Q: What does ωB97X-D3(BJ) give for the gas-phase reaction of IrCl₃ with (CH₃)₂NNH₂ to form Ir(CH₃N(CH₃)NH)Cl₂ by proton transfer and HCl elimination?
A: The bond length r(Ir–Cl) (reactant 1, reacting bond) is 2.18 Å, the Ir-Cl Mayer BO (reacting bond, reactant 1) is 1.14, the first reactant's Hirshfeld charge on iridium is 0.28 e, the reacting H-N bond distance in reactant 2 is 1.01 Å and the BO_Mayer(H–N) of the reacting bond in reactant 2 is 0.99.

Q: What does ωB97X-D3(BJ) give for the gas-phase protolysis IrCl3 + CH3CH(CH3)OH → Ir(CH3CH(CH3)O)Cl2 + HCl?
A: The bond length r(Ir–Cl) (reactant 1, reacting bond) is 2.18 Å, the Ir-Cl Mayer BO (reacting bond, reactant 1) is 1.14, the first reactant's Hirshfeld charge on iridium is 0.28 e, the reacting H-O bond distance in reactant 2 is 0.96 Å and the BO_Mayer(H–O) of the reacting bond in reactant 2 is 0.98.